Simulation summary

| formula | case | method | remark | ΔE<sub>TS</sub> relative to the clean surface (gas-phase reference for both) [eV] |
|---|---|---|---|---|
| decomposition of adsorbed Rh(Me-amd)(CO)<sub>2</sub> into Rh(CH<sub>3</sub>NC(CH<sub>3</sub>)NCH<sub>2</sub>)(CO)<sub>2</sub>* plus H* on rhodium ((111) facet) preloaded with 23.5 B per square nanometre | 1.57 nm² cell, Me-amd: N,N'-dimethylacetamidinate | r²SCAN+rVV10//rev-vdW-DF2 | the same calculation in rev-vdW-DF2 missed its lab check on clean surfaces' barriers; the layer has a lower arrangement that the search missed; the surface itself rearranges; the search may have missed a lower arrangement of the layer; the slab's lower magnetic state isn't used; it binds differently on the clean surface; the clean surface's cell may differ in width | 0.76 |
| *HCHO → *HCO + *H on Mo(110) predosed with fluorine to 10.7 atoms nm⁻² | A = 1.12 nm² | RPBE//rev-vdW-DF2 | the layer has a lower arrangement that the search missed; the layer rearranges into a higher form than its reference, and a lower one may exist | 0.36 |
| the reaction HCOOH* → CHOH* + O* on Ru(0001) precovered with 1.3 hfac per nm² | 1.59 nm² cell, hfac: hexafluoroacetylacetonate | RPBE//rev-vdW-DF2 | the clean surface's cell may differ in width | 0.07 |
| HCOOH(ads) → HCOO(ads) + H(ads) on Ir(111) with 1.9 nm⁻² of preadsorbed hexafluoroacetylacetonate | 1.61 nm² cell, hfac: hexafluoroacetylacetonate | optB88-vdW//rev-vdW-DF2 | the same calculation in rev-vdW-DF2 missed its lab check on clean surfaces' barriers; the clean surface's cell may differ in width | 0.00 |